Se_O in ordered Hf₀.₅Zr₀.₅O₂ in P1̄, triclinic (ordered alloy, Wyckoff position 2i with 1 Hf, 2 Zr and 1 O neighbors at an average distance of 2.20 Å) was studied in DFT (r2SCAN) (remark: this charge state isn't settled), where its selenium Bader net charge at a total defect charge of -2 equals -1.19 e.

Se on N's site in wurtzite InN in P63mc was studied in DFT (r2SCAN), where its selenium Bader net charge at a total defect charge of +1 equals -0.93 e.